First-principles data

CsErS2 [R-3m], +1.2% biaxial strain in the (0001) plane / PET-OMat-S (machine-learned potential) / E_strain 2.270 meV atom⁻¹ / mean in-plane stress σ∥ (positive = tensile) 1.033 GPa
KAg2SbSe4 [I-42m, tetragonal], +1% equibiaxial strain in (100) / r²SCAN / E_strain -1.795 meV atom⁻¹ / mean in-plane stress σ∥ (positive = tensile) -0.007 GPa
orthorhombic SiS2 [Ibam], -2.25% uniaxial strain along [010] / SevenNet-l3i5+D3(BJ) (machine-learned potential) / E_strain 0.390 meV atom⁻¹ / applied uniaxial stress (σ > 0 for tension) -0.236 GPa
LiLa2CuO2S2 [P-4m2, tetragonal], +1.6% equibiaxial strain in (100) / r2SCAN+D4 / E_strain 4.384 meV atom⁻¹ / mean in-plane stress σ∥ (positive = tensile) 2.533 GPa
Sn2Si3C4Ge [P3m1, trigonal], uniaxial [11-20] strain of +1%, laterally clamped / PET-MAD-S 1.6 (machine-learned potential) / E_strain 1.138 meV atom⁻¹ / applied uniaxial stress (σ > 0 for tension) 2.490 GPa
1T-vanadium diselenide [P-3m1, trigonal], under uniaxial strain of -2% in the [0001] direction / LDA (remark: doubtful) / E_strain 1.229 meV atom⁻¹ / applied uniaxial stress (σ > 0 for tension) -0.933 GPa
CuCd2GaSe4 [I-4], -3.6% biaxial strain in the (110) plane / SevenNet-l3i5 (machine-learned potential) / E_strain 16.77 meV atom⁻¹ / mean in-plane stress σ∥ (positive = tensile) -2.862 GPa
Al3PAs2 [Imm2, orthorhombic], -3% equibiaxial strain in (001) / GFN1-xTB (tight binding) / E_strain 11.69 meV atom⁻¹ / mean in-plane stress σ∥ (positive = tensile) -3.039 GPa
Mg2Cd4S3Se3 [P3m1], +2% biaxial strain in the (0001) plane, other dimensions held / LDA / E_strain 8.016 meV atom⁻¹ / mean in-plane stress σ∥ (positive = tensile) 2.408 GPa
InGa2AlP4 [P-4m2], +1% biaxial strain in the (001) plane / optB86b-vdW / E_strain 1.538 meV atom⁻¹ / mean in-plane stress σ∥ (positive = tensile) 1.137 GPa
Pb3CdS2Se2 [R3m, rhombohedral], uniaxial [11-20] strain of -4.5%, laterally clamped / PBEsol / E_strain 16.34 meV atom⁻¹ / applied uniaxial stress (σ > 0 for tension) -4.857 GPa
Sn4Si3C [P3m1, trigonal], +1.5% equibiaxial strain in (0001) / MACE-MPA-0 (machine-learned potential) / E_strain 3.974 meV atom⁻¹ / mean in-plane stress σ∥ (positive = tensile) 1.692 GPa
manganese hexafluorotitanate [Fm-3m, cubic], under uniaxial strain of +2% in the [111] direction / MACE-MPA-0 (machine-learned potential) / E_strain 0.760 meV atom⁻¹ / applied uniaxial stress (σ > 0 for tension) 0.758 GPa
Sc2GaAlN4 [P2/m], -1% uniaxial strain along [100] / r²SCAN / E_strain 1.223 meV atom⁻¹ / applied uniaxial stress (σ > 0 for tension) -3.700 GPa
beta-Sn [I41/amd], -1.2% uniaxial strain along [100] / GFN1-xTB (tight binding) (remark: doubtful) / E_strain -107.0 meV atom⁻¹ / applied uniaxial stress (σ > 0 for tension) 12.00 GPa
rock-salt strontium oxide [Fm-3m, cubic], under uniaxial strain of -0.8% in the [111] direction / r2SCAN+D4 / E_strain 0.472 meV atom⁻¹ / applied uniaxial stress (σ > 0 for tension) -1.099 GPa